Simulation summary

## monoclinic Al3Mo (C2/m), inner-shell 3d electrons of Mo atoms, reference: molybdenum, in space group 229
r²SCAN results
core-level binding energy referenced to the Fermi level: 227.38 eV
ΔBE: -0.52 eV
initial-state contribution to the binding energy shift: -0.72 eV
final-state relaxation component of ΔBE: 0.21 eV